orthorhombic Nb2BN in Cmcm, elements: B and N
functional: r²SCAN
minimum B/N site-exchange energy: 2.89 eV

zinc telluride (ZnTe)
functional: DD-r2SCANH with spin-orbit coupling
calculated band gap Eg: 2.20 eV
expt.: band gap = 2.26 eV (298 K)

Y4P3 in R-3m
functional: phonons alone in r2SCAN, at 300 K
electron λ_mfp (300 K, r2SCAN, any SOC correction applied): 14.2 nm
phonon-limited electrical resistivity at 300 K: 30.52 μΩ cm

AlSiTe3 in P-31m
functional: HSE06+D3
total magnetic moment per atom: 0.00 μB/atom

trigonal lead tin oxide (PbSn3O8) in P3_221
functional: r2SCAN, averaged at 300 K, over all directions
mean hole effective mass mh*: 4.74 m₀

rock-salt TmS
functional: r²SCAN
relative width of the superconducting gap distribution on the Fermi surface in r2SCAN, with any spin-orbit coupling correction: 60 %
defect-free London length λL calculated with r2SCAN, including the spin-orbit correction if any: 36 nm
r2SCAN superconducting coherence length in the clean limit, including any spin-orbit correction: 196 nm
product λ⟨ω²⟩ of EPC constant and mean square phonon frequency in r2SCAN, with any SOC correction: 202 meV²
logarithmically averaged phonon energy ħω_log: 11.3 meV

tetragonal Ca11(CN2)2N6 in P4_2/mnm
functional: r²SCAN
calculated density: 2.68 g/cm³
formation energy with respect to competing phases: 3 meV/atom
E_coh: 4.74 eV/atom

monoclinic VSiO3 in C2/c, (22-1) surface
functional: r2SCAN+U
E_surf: 1.26 J/m2

C6O2F4 in P21/c
functional: r2SCAN+D4
E_f: -0.77 eV/atom

orthorhombic zirconium tungsten nitride (Zr3WN6) in Cmc2_1
functional: r²SCAN
calculated density: 7.20 g/cm³
E_coh: 6.80 eV/atom

monoclinic Hf4ON in P2_1/c
functional: r²SCAN
bulk elastic modulus: 188 GPa

tetragonal intermetallic CsAu2Sn2 in I4/mmm
functional: r²SCAN
total magnetic moment per atom: 0.00 μB/atom

monoclinic sodium lithium erbium iodide (NaLi2ErI6) in C2
functional: r2SCAN+rVV10
dh: 0.3 pC/N
lowest principal piezoelectric d coefficient (E ∥ polar axis): -3.6 pC/N
largest shear component of the piezoelectric tensor dij: 7.6 pC/N
largest squared coupling factor of the thickness-shear mode: 0.5 %

orthorhombic ZnGeN2 in Pna2_1
functional: r²SCAN
calculated density: 6.07 g/cm³
formation energy with respect to competing phases: -229 meV/atom
E_coh: 4.07 eV/atom

orthorhombic Ca2SiSe4 in Pnma, temperature: 300, mass of: Se, mass: 16.0
functional: Boltzmann equation in r2SCAN, with Se's mass set to 16
directionally averaged κL at 300 K from the r2SCAN phonon BTE with one element's mass altered: 3.69 W/m-K
phonon thermal conductivity κph in the highest-κ direction at 300 K, from the Boltzmann equation with r2SCAN and a modified mass for one element: 4.69 W/m-K
minimum over directions of the lattice thermal conductivity κl at 300 K from r2SCAN Boltzmann transport with mass substitution on one element: 2.51 W/m-K
lattice thermal conductivity anisotropy κ_max/κ_min at 300 K with one element's mass changed (BTE, r2SCAN): 1.87
isotopically pure average lattice thermal conductivity at 300 K (r2SCAN, BTE, one element's mass changed): 3.74 W/m-K
mean phonon Γ/ω at 300 K (r2SCAN BTE, atomic mass of one species altered): 1.95 %

Na2Ni3O5 in P-1
functional: Boltzmann equation in r2SCAN+U
proportion of κ_lat due to intermode phonon tunnelling at 300 K (Boltzmann transport, r²SCAN+U): 5.33 %
mean phonon Γ/ω at 300 K (r2SCAN+U BTE): 1.29 %

RbGa7 in R-3m
functional: r²SCAN
E_f: -0.15 eV/atom

monoclinic palladium phosphide (Pd5P) in C2/m
functional: r²SCAN
V/N: 14.9 Å^3/atom

tetragonal ThBC in P4_122
functional: r²SCAN
V/N: 15.2 Å^3/atom

tetragonal intermetallic YHfPt6 in P4/mmm
functional: r²SCAN
E_f: -1.14 eV/atom

monoclinic yttrium cobalt silicide (Y2CoSi2) in C2/m
functional: Meep, on r2SCAN
dense L/S contrast of the mask: 95.4 %
mask ΔBF between two pitches: 6.3 nm

monoclinic strontium gallium arsenide (Sr3Ga2As4) in C2/c
functional: strained cells' levels (r2SCAN, without spin-orbit coupling)
valence-band deformation potential: 1.5 eV

Y3MoO6 in R-3
functional: HSE
site magnetic moment (max.): 1.76 μ_B
Js: 0.00 T
magnetic energy difference ΔE = E_other − EFM (lowest-energy other order): -2 meV per magnetic atom

CaSb4Te7 in P-3m1
functional: HSE06+D3
calculated Eg^dir: 0.45 eV
calculated density: 6.43 g/cm³
formation energy with respect to competing phases: 28 meV/atom

hexagonal bismuth indium oxide (BiInO2) in P6_3/mmc
functional: r2SCAN+rVV10
V/N: 16.6 Å^3/atom

orthorhombic intermetallic Dy3Co2Ga9 in Immm
functional: r²SCAN
remark: 4f moments left out
site magnetic moment (max.): 1.17 μ_B
Js: 0.00 T
absolute spin polarisation at the Fermi level: 0.00 %
magnetic energy difference ΔE = E_other − EFM (lowest-energy other order): -38 meV per magnetic atom

rhombohedral InSbTe3 in R3m, temperature: 300, bands: hse06, doping: 19
functional: Boltzmann transport at a constant relaxation time (r2SCAN's bands fitted to HSE06's, with spin-orbit coupling)
CRTA Seebeck coefficient α at nh = 10¹⁹ cm⁻³ and T = 300 K: 178 μV K⁻¹
transport effective mass at a hole density of 10¹⁹ cm⁻³ and 300 K: 0.27 m₀
Nv*K* (p-type, 10¹⁹ cm⁻³, 300 K): 1.7
maximum p-type power factor at 300 K (τ = 10 fs): 3.5 μW/(cm K²)
p-type PF_max (best axis, 300 K, τ = 10 fs): 3.9 μW/(cm K²)
p-type PF_best/PF_worst at 300 K and the optimal doping for the best axis: 1.4

cubic intermetallic Ni2VAl in Fm-3m, (110) surface, spin polarization neglected
functional: r²SCAN
work function: 4.62 eV

VCo4Ga3 in I4/mmm
functional: r2SCAN, from the optical spectrum
ħω_p (Drude): 3.51 eV

orthorhombic holmium boride (HoB) in Cmcm
functional: Meep, on r2SCAN
extinction ratio of the wire-grid polarizer at 365 nm: 15.7 dB
wire grid polariser transmission at 365 nm: 64 %

monoclinic ZrSi2O6 in C2/c, wavelength: 248, thickness: 2000, diameter: 50, bias: 3, gap: HSE06, bands: semilocal, hole mobility: 70
functional: a device simulation on DFT inputs
remark: with an input set by hand
hole mobility in the photodiode: 70.0 cm2/V·s

Ba5YO6 in C2/m
functional: rev-vdW-DF2
E_f: -2.83 eV/atom